Relaxed structures from a DFT study of Br at the Σ3 (111)[1-10] symmetric tilt grain boundary in bcc Mo

They can include metastable forms and reference structures, such as a clean host or a free molecule. Learned potentials proposed many of the starting structures, and made any amorphous part.

A slab (BrMo119), relaxed in r2SCAN with the first 20 atoms held:
120
Lattice="8.9117 0 0 4.4559 7.7178 0 0 0 39.11" pbc="T T F"
Mo 5.629 3.098 18.113
Mo 10.085 3.098 18.113
Mo 7.857 6.957 18.113
Mo 12.313 6.957 18.113
Mo 1.177 0.522 18.783
Mo 5.633 0.522 18.783
Mo 3.405 4.381 18.783
Mo 7.861 4.381 18.783
Mo 3.335 1.945 20.019
Mo 7.791 1.945 20.019
Mo 5.563 5.804 20.019
Mo 10.019 5.804 20.019
Mo 1.04 0.786 21.205
Mo 5.496 0.786 21.205
Mo 3.268 4.644 21.205
Mo 7.724 4.644 21.205
Mo 5.498 3.351 21.928
Mo 9.954 3.351 21.928
Mo 7.726 7.21 21.928
Mo 12.182 7.21 21.928
Mo 7.861 1.745 6.503
Mo 5.584 5.687 6.505
Mo 10.138 5.687 6.505
Mo 12.317 6.951 7.242
Mo 5.684 3.116 7.274
Mo 10.039 3.117 7.275
Mo 7.862 6.892 7.272
Mo 1.199 0.528 8.037
Mo 5.612 0.528 8.037
Mo 3.405 4.357 8.036
Mo 7.861 4.378 8.023
Mo 3.405 1.804 8.819
Mo 7.861 1.774 8.951
Mo 5.608 5.677 8.952
Mo 10.115 5.677 8.952
Mo 5.644 3.095 9.843
Mo 10.078 3.095 9.843
Mo 7.861 6.937 9.842
Mo 12.317 6.949 9.877
Mo 1.191 0.524 10.777
Mo 5.621 0.524 10.777
Mo 3.406 4.361 10.778
Mo 7.862 4.376 10.78
Mo 3.406 1.803 11.655
Mo 7.862 1.805 11.704
Mo 5.633 5.663 11.704
Mo 10.09 5.663 11.705
Mo 5.635 3.088 12.612
Mo 10.089 3.088 12.612
Mo 7.862 6.947 12.612
Mo 12.318 6.947 12.605
Mo 1.19 0.521 13.512
Mo 5.623 0.521 13.512
Mo 3.406 4.361 13.512
Mo 7.862 4.374 13.513
Mo 3.407 1.8 14.429
Mo 7.862 1.796 14.423
Mo 5.632 5.66 14.423
Mo 10.093 5.66 14.423
Mo 5.636 3.089 15.326
Mo 10.089 3.089 15.326
Mo 7.863 6.944 15.325
Mo 12.319 6.946 15.323
Mo 1.174 0.522 16.219
Mo 5.633 0.522 16.219
Mo 3.404 4.384 16.219
Mo 7.86 4.381 16.218
Mo 3.407 1.8 17.148
Mo 7.863 1.799 17.154
Mo 5.634 5.661 17.155
Mo 10.092 5.661 17.155
Mo 3.266 2.072 22.87
Mo 7.722 2.072 22.87
Mo 5.494 5.931 22.868
Mo 9.95 5.931 22.869
Mo 1.041 0.781 23.797
Mo 5.498 0.781 23.797
Mo 3.27 4.641 23.795
Mo 7.726 4.64 23.797
Mo 5.493 3.359 24.689
Mo 9.95 3.359 24.688
Mo 7.722 7.217 24.685
Mo 12.178 7.217 24.689
Mo 3.266 2.069 25.584
Mo 7.722 2.071 25.584
Mo 5.494 5.928 25.584
Mo 9.95 5.928 25.584
Mo 1.039 0.784 26.499
Mo 5.494 0.784 26.499
Mo 3.267 4.641 26.508
Mo 7.723 4.641 26.5
Mo 5.501 3.355 27.414
Mo 9.945 3.355 27.414
Mo 7.723 7.213 27.414
Mo 12.179 7.221 27.408
Mo 3.266 2.071 28.33
Mo 7.722 2.072 28.332
Mo 5.494 5.93 28.33
Mo 9.95 5.93 28.33
Mo 3.267 4.647 29.214
Mo 1.032 0.786 29.25
Mo 5.501 0.786 29.25
Mo 7.723 4.633 29.271
Mo 5.484 3.367 30.177
Mo 9.961 3.367 30.177
Mo 7.722 7.2 30.165
Mo 12.178 7.208 30.172
Mo 3.267 2.063 31.071
Mo 5.488 5.917 31.122
Mo 9.958 5.917 31.122
Mo 7.723 2.079 31.15
Mo 1.05 0.791 31.876
Mo 5.483 0.791 31.875
Mo 7.723 4.624 31.91
Mo 3.267 4.658 31.913
Mo 7.723 7.206 32.608
Mo 12.178 7.288 32.626
Mo 5.469 3.318 32.667
Mo 9.976 3.318 32.667
Br 3.265 3.927 34.437

A slab (Mo120), relaxed in r2SCAN with the first 20 atoms held:
120
Lattice="8.9117 0 0 4.4559 7.7178 0 0 0 39.11" pbc="T T F"
Mo 5.629 3.098 18.113
Mo 10.085 3.098 18.113
Mo 7.857 6.957 18.113
Mo 12.313 6.957 18.113
Mo 1.177 0.522 18.783
Mo 5.633 0.522 18.783
Mo 3.405 4.381 18.783
Mo 7.861 4.381 18.783
Mo 3.335 1.945 20.019
Mo 7.791 1.945 20.019
Mo 5.563 5.804 20.019
Mo 10.019 5.804 20.019
Mo 1.04 0.786 21.205
Mo 5.496 0.786 21.205
Mo 3.268 4.644 21.205
Mo 7.724 4.644 21.205
Mo 5.498 3.351 21.928
Mo 9.954 3.351 21.928
Mo 7.726 7.21 21.928
Mo 12.182 7.21 21.928
Mo 7.865 1.761 6.504
Mo 5.588 5.703 6.506
Mo 10.142 5.702 6.506
Mo 12.321 6.967 7.244
Mo 5.688 3.132 7.275
Mo 10.043 3.132 7.275
Mo 7.865 6.907 7.273
Mo 1.202 0.543 8.038
Mo 5.616 0.543 8.037
Mo 3.409 4.372 8.037
Mo 7.865 4.393 8.024
Mo 3.409 1.819 8.82
Mo 7.865 1.789 8.952
Mo 5.612 5.691 8.953
Mo 10.119 5.691 8.953
Mo 5.648 3.109 9.844
Mo 10.082 3.109 9.844
Mo 7.865 6.951 9.843
Mo 12.321 6.962 9.879
Mo 1.194 0.537 10.778
Mo 5.624 0.538 10.778
Mo 3.409 4.374 10.779
Mo 7.865 4.389 10.781
Mo 3.409 1.815 11.656
Mo 7.865 1.817 11.706
Mo 5.636 5.675 11.706
Mo 10.093 5.675 11.706
Mo 5.637 3.099 12.613
Mo 10.092 3.099 12.613
Mo 7.865 6.957 12.613
Mo 12.32 6.958 12.605
Mo 1.192 0.531 13.513
Mo 5.625 0.531 13.513
Mo 3.409 4.37 13.513
Mo 7.864 4.383 13.514
Mo 3.409 1.807 14.429
Mo 7.864 1.804 14.423
Mo 5.635 5.668 14.423
Mo 10.095 5.668 14.423
Mo 5.638 3.095 15.327
Mo 10.091 3.095 15.327
Mo 7.864 6.95 15.326
Mo 12.32 6.952 15.324
Mo 1.175 0.527 16.219
Mo 5.635 0.527 16.219
Mo 3.405 4.389 16.218
Mo 7.861 4.386 16.218
Mo 3.408 1.803 17.151
Mo 7.864 1.802 17.156
Mo 5.634 5.663 17.157
Mo 10.093 5.663 17.157
Mo 3.266 2.071 22.86
Mo 7.722 2.072 22.867
Mo 5.495 5.929 22.867
Mo 9.948 5.929 22.867
Mo 1.044 0.778 23.798
Mo 5.495 0.778 23.798
Mo 3.269 4.633 23.798
Mo 7.725 4.635 23.796
Mo 5.492 3.351 24.689
Mo 9.95 3.351 24.689
Mo 7.721 7.214 24.688
Mo 12.177 7.211 24.68
Mo 3.265 2.063 25.594
Mo 7.721 2.064 25.586
Mo 5.495 5.921 25.585
Mo 9.947 5.921 25.585
Mo 1.026 0.767 26.499
Mo 5.506 0.767 26.499
Mo 3.266 4.647 26.499
Mo 7.722 4.633 26.5
Mo 5.494 3.348 27.412
Mo 9.95 3.347 27.412
Mo 7.722 7.204 27.41
Mo 12.178 7.206 27.405
Mo 3.266 2.059 28.282
Mo 7.722 2.065 28.336
Mo 5.498 5.916 28.337
Mo 9.945 5.916 28.337
Mo 1.027 0.765 29.248
Mo 5.505 0.765 29.248
Mo 3.266 4.644 29.251
Mo 7.722 4.63 29.254
Mo 5.476 3.333 30.166
Mo 9.968 3.332 30.166
Mo 7.722 7.222 30.165
Mo 12.178 7.201 30.168
Mo 3.266 2.055 31.034
Mo 7.722 2.085 31.147
Mo 5.521 5.897 31.148
Mo 9.923 5.897 31.148
Mo 1.001 0.75 31.917
Mo 5.531 0.75 31.917
Mo 7.722 4.627 31.887
Mo 3.266 4.668 31.919
Mo 5.463 3.32 32.683
Mo 9.981 3.321 32.683
Mo 7.722 7.236 32.68
Mo 12.178 7.201 32.668
Mo 3.266 2.051 33.431
